Simulation summary

| crystal | space group | method | bandgap computed using r2SCAN with SOC [eV] |
|---|---|---|---|
| Ca3YSb3 | C2 | r²SCAN with spin-orbit coupling | 0.53 |
| GeAs4Te7 | P-3m1 | r²SCAN with spin-orbit coupling | 0.00 |
| BaPb2I6 | R-3 | r²SCAN with spin-orbit coupling | 2.54 |
| Zr2RuPtSb2 | R3m | r²SCAN with spin-orbit coupling | 1.43 |